First-principles data

We ran RPBE//rev-vdW-DF2 on the reaction Ru(CH2CHCH2)2(cod)(g) + 28 O3(g) → Ru(s) + 14 CO2(g) + 11 H2(g) + 28 O2(g) (cod: 1,5-cyclooctadiene) (remark: this method missed its lab check, putting depositions too far uphill) and found that its ΔE_rxn (electronic) is -96.40 eV, its reaction Gibbs energy at 200 °C with all gaseous species at partial pressures of 1 bar is -113.72 eV, its reaction Gibbs energy at 300 °C with all gaseous species at partial pressures of 1 bar is -117.02 eV and its reaction Gibbs energy at 400 °C with all gaseous species at partial pressures of 1 bar is -120.28 eV. We ran optB88-vdW//rev-vdW-DF2 on the reaction 1/2 [RhCl(CO)2]2(g) + 3/2 H2O2(g) → Rh(s) + 2 CO2(g) + HCl(g) + H2O(g) (remark: this method missed its lab check, putting depositions too far uphill) and found that its ΔE_rxn (electronic) is -4.99 eV, its reaction Gibbs energy at 200 °C with all gaseous species at partial pressures of 1 bar is -6.19 eV, its reaction Gibbs energy at 300 °C with all gaseous species at partial pressures of 1 bar is -6.41 eV and its reaction Gibbs energy at 400 °C with all gaseous species at partial pressures of 1 bar is -6.64 eV. We ran r2SCAN+rVV10//rev-vdW-DF2 on the reaction 6 Al(CH3CH(CH2)CH3)3(g) + Ru(C6H6)(chd)(g) → RuAl6(s) + chd(g) + C6H6(g) + 17/2 CH3CH(CH3)CH3(g) + 19/2 CH3C(CH2)CH3(g) + 1/2 H2(g) (chd: 1,3-cyclohexadiene) (remark: this method missed its lab check, putting depositions too far uphill) and found that its ΔE_rxn (electronic) is -2.28 eV, its reaction Gibbs energy at 200 °C with all gaseous species at partial pressures of 1 bar is -12.58 eV, its reaction Gibbs energy at 300 °C with all gaseous species at partial pressures of 1 bar is -14.58 eV and its reaction Gibbs energy at 400 °C with all gaseous species at partial pressures of 1 bar is -16.56 eV. We ran rev-vdW-DF2 on the reaction WO2Cl2(g) + 5/2 Si2H6(g) → WSi2(s) + SiCl2(g) + 2 SiO(g) + 15/2 H2(g) (remark: this method missed its lab check, putting depositions too far uphill) and found that its ΔE_rxn (electronic) is 1.57 eV, its reaction Gibbs energy at 200 °C with all gaseous species at partial pressures of 1 bar is -2.58 eV, its reaction Gibbs energy at 300 °C with all gaseous species at partial pressures of 1 bar is -3.36 eV and its reaction Gibbs energy at 400 °C with all gaseous species at partial pressures of 1 bar is -4.15 eV. When the reaction TiI4(g) + 10/3 SiH3CH3(g) → TiSi2(s) + 4/3 SiI3CH3(g) + 4 H2(g) + 2 CH4(g) is calculated with rev-vdW-DF2 (remark: this method missed its lab check, putting depositions too far uphill), the ΔE_rxn (electronic) is -1.01 eV, the reaction Gibbs energy at 200 °C with all gaseous species at partial pressures of 1 bar is -2.30 eV, the reaction Gibbs energy at 300 °C with all gaseous species at partial pressures of 1 bar is -2.56 eV and the reaction Gibbs energy at 400 °C with all gaseous species at partial pressures of 1 bar is -2.83 eV. When the reaction 4/3 RhAl(s) + Rh(CH2CHCH2)(CO)2(g) → 2/3 Al2O3(s) + 7/3 Rh(s) + 15/4 C(s) + 5/4 CH4(g) is calculated with rev-vdW-DF2 (remark: this method missed its lab check, putting depositions too far uphill), the ΔE_rxn (electronic) is -6.98 eV, the reaction Gibbs energy at 200 °C with all gaseous species at partial pressures of 1 bar is -6.38 eV, the reaction Gibbs energy at 300 °C with all gaseous species at partial pressures of 1 bar is -6.26 eV and the reaction Gibbs energy at 400 °C with all gaseous species at partial pressures of 1 bar is -6.13 eV. When the reaction 0.7234 W(s) + O2(g) → 0.04255 W17O47(s) is calculated with r2SCAN+rVV10//rev-vdW-DF2 (remark: not checked against measurements), the ΔE_rxn (electronic) is -6.32 eV, the reaction Gibbs energy at 200 °C with all gaseous species at partial pressures of 1 bar is -5.42 eV, the reaction Gibbs energy at 300 °C with all gaseous species at partial pressures of 1 bar is -5.24 eV and the reaction Gibbs energy at 400 °C with all gaseous species at partial pressures of 1 bar is -5.06 eV. We ran optB88-vdW//rev-vdW-DF2 on the reaction MoO2Br2(g) + H2(g) → Mo(s) + O2(g) + 2 HBr(g) (remark: this method missed its lab check, putting depositions too far uphill) and found that its ΔE_rxn (electronic) is 5.74 eV, its reaction Gibbs energy at 200 °C with all gaseous species at partial pressures of 1 bar is 5.06 eV, its reaction Gibbs energy at 300 °C with all gaseous species at partial pressures of 1 bar is 4.92 eV and its reaction Gibbs energy at 400 °C with all gaseous species at partial pressures of 1 bar is 4.79 eV. We ran rev-vdW-DF2 on the reaction IrCp(CO)2(g) + 23/2 O3(g) → Ir(s) + 5 CO2(g) + 2 CO(g) + H2(g) + 23/2 O2(g) + 3/2 H2O(g) (remark: this method missed its lab check, putting depositions too far uphill) and found that its ΔE_rxn (electronic) is -37.90 eV, its reaction Gibbs energy at 200 °C with all gaseous species at partial pressures of 1 bar is -43.64 eV, its reaction Gibbs energy at 300 °C with all gaseous species at partial pressures of 1 bar is -44.83 eV and its reaction Gibbs energy at 400 °C with all gaseous species at partial pressures of 1 bar is -46.00 eV. We ran rev-vdW-DF2 on the net deposition reaction MoBr4 (g) + 2 Si2H6 (g) -> MoSi2 (s) + 2 SiBr2 (g) + 6 H2 (g) (remark: this method missed its lab check, putting depositions too far uphill) and found that its ΔE_rxn (electronic) is -1.65 eV, its reaction Gibbs energy at 200 °C with all gaseous species at partial pressures of 1 bar is -4.50 eV, its reaction Gibbs energy at 300 °C with all gaseous species at partial pressures of 1 bar is -5.03 eV and its reaction Gibbs energy at 400 °C with all gaseous species at partial pressures of 1 bar is -5.56 eV. When the reaction Sc(MeCp)3(g) + 9/4 [AlH(CH3)2]2(g) → Al3Sc(s) + 3/2 Al(CH3)3(g) + 3 cyclo[C(CH2)CHCHCHCH](g) + 3/2 H2(g) + 9/2 CH4(g) is calculated with optB88-vdW//rev-vdW-DF2 (remark: this method missed its lab check, putting depositions too far uphill), the ΔE_rxn (electronic) is 4.39 eV, the reaction Gibbs energy at 200 °C with all gaseous species at partial pressures of 1 bar is -0.30 eV, the reaction Gibbs energy at 300 °C with all gaseous species at partial pressures of 1 bar is -1.22 eV and the reaction Gibbs energy at 400 °C with all gaseous species at partial pressures of 1 bar is -2.12 eV. When the reaction 1/2 Ru(s) + N2O(g) → 1/2 RuO2(s) + N2(g) is calculated with rev-vdW-DF2 (remark: not checked against measurements), the ΔE_rxn (electronic) is -2.04 eV, the reaction Gibbs energy at 200 °C with all gaseous species at partial pressures of 1 bar is -1.99 eV, the reaction Gibbs energy at 300 °C with all gaseous species at partial pressures of 1 bar is -1.97 eV and the reaction Gibbs energy at 400 °C with all gaseous species at partial pressures of 1 bar is -1.95 eV. When the reaction Ni(dmap)2(g) + 2 SiH3CH3(g) → NiSi2(s) + 2 CH3CHCHN(CH3)CH3(g) + 2 CO(g) + 7 H2(g) (dmap: 1-dimethylamino-2-propoxide) is calculated with optB88-vdW//rev-vdW-DF2 (remark: this method missed its lab check, putting depositions too far uphill), the ΔE_rxn (electronic) is 4.03 eV, the reaction Gibbs energy at 200 °C with all gaseous species at partial pressures of 1 bar is -2.40 eV, the reaction Gibbs energy at 300 °C with all gaseous species at partial pressures of 1 bar is -3.51 eV and the reaction Gibbs energy at 400 °C with all gaseous species at partial pressures of 1 bar is -4.64 eV. When the reaction RhH(PF3)4(g) + 1/3 Si3H8(g) → RhSi(s) + 4 PF3(g) + 11/6 H2(g) is calculated with optB88-vdW//rev-vdW-DF2 (remark: this method missed its lab check, putting depositions too far uphill), the ΔE_rxn (electronic) is 0.15 eV, the reaction Gibbs energy at 200 °C with all gaseous species at partial pressures of 1 bar is -3.14 eV, the reaction Gibbs energy at 300 °C with all gaseous species at partial pressures of 1 bar is -3.76 eV and the reaction Gibbs energy at 400 °C with all gaseous species at partial pressures of 1 bar is -4.37 eV. When the reaction Al(CH3)3(g) + RuO4(g) → RuAl(s) + 3/2 C2H6(g) + 2 O2(g) is calculated with r2SCAN+rVV10//rev-vdW-DF2 (remark: this method missed its lab check, putting depositions too far uphill), the ΔE_rxn (electronic) is 0.38 eV, the reaction Gibbs energy at 200 °C with all gaseous species at partial pressures of 1 bar is -0.23 eV, the reaction Gibbs energy at 300 °C with all gaseous species at partial pressures of 1 bar is -0.37 eV and the reaction Gibbs energy at 400 °C with all gaseous species at partial pressures of 1 bar is -0.51 eV. We ran optB88-vdW//rev-vdW-DF2 on the reaction Co(EtCp)2(g) + 3 AlH(CH3)2(g) → CoAl(s) + 2 Al(CH3)3(g) + 7/2 CH2CHCCH(g) + 7/2 H2(g) (remark: this method missed its lab check, putting depositions too far uphill) and found that its ΔE_rxn (electronic) is 6.89 eV, its reaction Gibbs energy at 200 °C with all gaseous species at partial pressures of 1 bar is 2.53 eV, its reaction Gibbs energy at 300 °C with all gaseous species at partial pressures of 1 bar is 1.76 eV and its reaction Gibbs energy at 400 °C with all gaseous species at partial pressures of 1 bar is 0.98 eV. We ran rev-vdW-DF2 on the reaction 2 CoCp2(g) + 5/2 [Al(N(CH3)2)3]2(g) + 5/2 H2(g) → Co2Al5(s) + 15 CH3NCH2(g) + 10 C2H4(g) (remark: this method missed its lab check, putting depositions too far uphill) and found that its ΔE_rxn (electronic) is 22.01 eV, its reaction Gibbs energy at 200 °C with all gaseous species at partial pressures of 1 bar is 5.55 eV, its reaction Gibbs energy at 300 °C with all gaseous species at partial pressures of 1 bar is 2.41 eV and its reaction Gibbs energy at 400 °C with all gaseous species at partial pressures of 1 bar is -0.70 eV. When the reaction Co(acac)2(g) + 2 SiH2I2(g) → CoSi2(s) + 2 CH3CCH(g) + 2 HCHO(g) + 2 CO(g) + H2(g) + 4 HI(g) (acac: acetylacetonate) is calculated with r2SCAN+rVV10//rev-vdW-DF2 (remark: this method missed its lab check, putting depositions too far uphill), the ΔE_rxn (electronic) is 10.79 eV, the reaction Gibbs energy at 200 °C with all gaseous species at partial pressures of 1 bar is 4.23 eV, the reaction Gibbs energy at 300 °C with all gaseous species at partial pressures of 1 bar is 3.05 eV and the reaction Gibbs energy at 400 °C with all gaseous species at partial pressures of 1 bar is 1.87 eV. When the reaction 5 MoI4(g) + 38/3 SiH3Cl(g) → Mo5Si3(s) + 20/3 SiClI3(g) + 3 SiCl2(g) + 19 H2(g) is calculated with rev-vdW-DF2 (remark: this method missed its lab check, putting depositions too far uphill), the ΔE_rxn (electronic) is -8.32 eV, the reaction Gibbs energy at 200 °C with all gaseous species at partial pressures of 1 bar is -13.87 eV, the reaction Gibbs energy at 300 °C with all gaseous species at partial pressures of 1 bar is -14.87 eV and the reaction Gibbs energy at 400 °C with all gaseous species at partial pressures of 1 bar is -15.89 eV. We ran optB88-vdW//rev-vdW-DF2 on the reaction 3/2 RhSi(s) + Rh(CH2CHCH2)3(g) → 1/2 Rh5Si3(s) + 21/4 C(s) + 15/4 CH4(g) (remark: this method missed its lab check, putting depositions too far uphill) and found that its ΔE_rxn (electronic) is -5.79 eV, its reaction Gibbs energy at 200 °C with all gaseous species at partial pressures of 1 bar is -7.53 eV, its reaction Gibbs energy at 300 °C with all gaseous species at partial pressures of 1 bar is -7.86 eV and its reaction Gibbs energy at 400 °C with all gaseous species at partial pressures of 1 bar is -8.18 eV. When the reaction 2 Ru(dmbd)(CO)3(g) + 3 SiH3CH3(g) → Ru2Si3(s) + 15/2 C2H2(g) + 6 CO(g) + 23/2 H2(g) (dmbd: 2,3-dimethylbutadiene) is calculated with RPBE//rev-vdW-DF2 (remark: this method missed its lab check, putting depositions too far uphill), the ΔE_rxn (electronic) is 21.99 eV, the reaction Gibbs energy at 200 °C with all gaseous species at partial pressures of 1 bar is 6.58 eV, the reaction Gibbs energy at 300 °C with all gaseous species at partial pressures of 1 bar is 3.89 eV and the reaction Gibbs energy at 400 °C with all gaseous species at partial pressures of 1 bar is 1.18 eV. When the reaction Ti(CH3)Cl3(g) + 3 Al(CH3)3(g) → Al3Ti(s) + 7/2 C2H6(g) + 3 CH3Cl(g) is calculated with r2SCAN+rVV10//rev-vdW-DF2 (remark: this method missed its lab check, putting depositions too far uphill), the ΔE_rxn (electronic) is 0.49 eV, the reaction Gibbs energy at 200 °C with all gaseous species at partial pressures of 1 bar is 0.49 eV, the reaction Gibbs energy at 300 °C with all gaseous species at partial pressures of 1 bar is 0.42 eV and the reaction Gibbs energy at 400 °C with all gaseous species at partial pressures of 1 bar is 0.37 eV. We ran RPBE//rev-vdW-DF2 on the reaction Ir(EtCp)(cod)(g) + AlI3(g) + 9/2 H2(g) → IrAl(s) + 15/2 C2H4(g) + 3/2 I2(g) (cod: 1,5-cyclooctadiene) (remark: this method missed its lab check, putting depositions too far uphill) and found that its ΔE_rxn (electronic) is 1.46 eV, its reaction Gibbs energy at 200 °C with all gaseous species at partial pressures of 1 bar is -1.07 eV, its reaction Gibbs energy at 300 °C with all gaseous species at partial pressures of 1 bar is -1.66 eV and its reaction Gibbs energy at 400 °C with all gaseous species at partial pressures of 1 bar is -2.23 eV. We ran RPBE//rev-vdW-DF2 on the reaction 5 Nb(CH3)3Cl2(g) + 3 SiCl4(g) + 37/2 H2(g) → Nb5Si3(s) + 15 CH4(g) + 22 HCl(g) (remark: this method missed its lab check, putting depositions too far uphill) and found that its ΔE_rxn (electronic) is -4.44 eV, its reaction Gibbs energy at 200 °C with all gaseous species at partial pressures of 1 bar is -9.25 eV, its reaction Gibbs energy at 300 °C with all gaseous species at partial pressures of 1 bar is -10.50 eV and its reaction Gibbs energy at 400 °C with all gaseous species at partial pressures of 1 bar is -11.69 eV. We ran RPBE//rev-vdW-DF2 on the reaction 1/2 Rh(s) + N2O(g) → 1/2 RhO2(s) + N2(g) (remark: not checked against measurements) and found that its ΔE_rxn (electronic) is -1.31 eV, its reaction Gibbs energy at 200 °C with all gaseous species at partial pressures of 1 bar is -1.25 eV, its reaction Gibbs energy at 300 °C with all gaseous species at partial pressures of 1 bar is -1.23 eV and its reaction Gibbs energy at 400 °C with all gaseous species at partial pressures of 1 bar is -1.21 eV. We ran r2SCAN+rVV10//rev-vdW-DF2 on the reaction Ti(N(CH3)2)2Cl2(g) + Al(CH3)3(g) + 3/2 H2(g) → TiAl(s) + 2 CH3NCH2(g) + 3 CH4(g) + 2 HCl(g) (remark: this method missed its lab check, putting depositions too far uphill) and found that its ΔE_rxn (electronic) is 3.58 eV, its reaction Gibbs energy at 200 °C with all gaseous species at partial pressures of 1 bar is 1.51 eV, its reaction Gibbs energy at 300 °C with all gaseous species at partial pressures of 1 bar is 1.10 eV and its reaction Gibbs energy at 400 °C with all gaseous species at partial pressures of 1 bar is 0.69 eV. When the reaction 5/6 NbSi2(s) + Nb(CH3)3Cl2(g) → 11/6 NbC(s) + 7/6 SiC(s) + 1/2 SiCl4(g) + 9/2 H2(g) is calculated with rev-vdW-DF2 (remark: this method missed its lab check, putting depositions too far uphill), the ΔE_rxn (electronic) is -1.34 eV, the reaction Gibbs energy at 200 °C with all gaseous species at partial pressures of 1 bar is -3.97 eV, the reaction Gibbs energy at 300 °C with all gaseous species at partial pressures of 1 bar is -4.34 eV and the reaction Gibbs energy at 400 °C with all gaseous species at partial pressures of 1 bar is -4.73 eV. When the reaction 1/2 IrSi(s) + Ir(C2H4)2Cp(g) → 1/2 Ir3Si(s) + 23/4 C(s) + 13/4 CH4(g) is calculated with optB88-vdW//rev-vdW-DF2 (remark: this method missed its lab check, putting depositions too far uphill), the ΔE_rxn (electronic) is -5.24 eV, the reaction Gibbs energy at 200 °C with all gaseous species at partial pressures of 1 bar is -6.54 eV, the reaction Gibbs energy at 300 °C with all gaseous species at partial pressures of 1 bar is -6.79 eV and the reaction Gibbs energy at 400 °C with all gaseous species at partial pressures of 1 bar is -7.02 eV. We ran rev-vdW-DF2 on the reaction Co(acac)3(g) + 15/2 H2(g) → Co(s) + 6 CO(g) + 9 CH4(g) (acac: acetylacetonate) (remark: this method missed its lab check, putting depositions too far uphill) and found that its ΔE_rxn (electronic) is 0.55 eV, its reaction Gibbs energy at 200 °C with all gaseous species at partial pressures of 1 bar is -4.63 eV, its reaction Gibbs energy at 300 °C with all gaseous species at partial pressures of 1 bar is -5.77 eV and its reaction Gibbs energy at 400 °C with all gaseous species at partial pressures of 1 bar is -6.87 eV. We ran RPBE//rev-vdW-DF2 on the reaction 4/3 Al(C2H5)3(g) + NiCp(NO)(g) → NiAl(s) + 1/3 AlCp(g) + 2/3 CpH(g) + 4 C2H4(g) + 5/3 H2(g) + NO(g) (remark: this method missed its lab check, putting depositions too far uphill) and found that its ΔE_rxn (electronic) is 3.06 eV, its reaction Gibbs energy at 200 °C with all gaseous species at partial pressures of 1 bar is -0.90 eV, its reaction Gibbs energy at 300 °C with all gaseous species at partial pressures of 1 bar is -1.61 eV and its reaction Gibbs energy at 400 °C with all gaseous species at partial pressures of 1 bar is -2.30 eV. When the reaction WF6(g) + 3/2 SiH3CH3(g) → W(s) + 3/2 SiF4(g) + 9/4 H2(g) + 3/2 CH3(g) is calculated with optB88-vdW//rev-vdW-DF2 (remark: this method missed its lab check, putting depositions too far uphill), the ΔE_rxn (electronic) is -1.55 eV, the reaction Gibbs energy at 200 °C with all gaseous species at partial pressures of 1 bar is -3.35 eV, the reaction Gibbs energy at 300 °C with all gaseous species at partial pressures of 1 bar is -3.67 eV and the reaction Gibbs energy at 400 °C with all gaseous species at partial pressures of 1 bar is -4.00 eV. We ran rev-vdW-DF2 on the reaction Pt(CH3)3Cp(g) + 5/2 SiH2Cl2(g) → PtSi(s) + CpH(g) + 3/2 SiCl2(g) + 3/2 C2H4(g) + 5/2 H2(g) + 2 HCl(g) (remark: this method missed its lab check, putting depositions too far uphill) and found that its ΔE_rxn (electronic) is 2.36 eV, its reaction Gibbs energy at 200 °C with all gaseous species at partial pressures of 1 bar is -1.14 eV, its reaction Gibbs energy at 300 °C with all gaseous species at partial pressures of 1 bar is -1.77 eV and its reaction Gibbs energy at 400 °C with all gaseous species at partial pressures of 1 bar is -2.41 eV.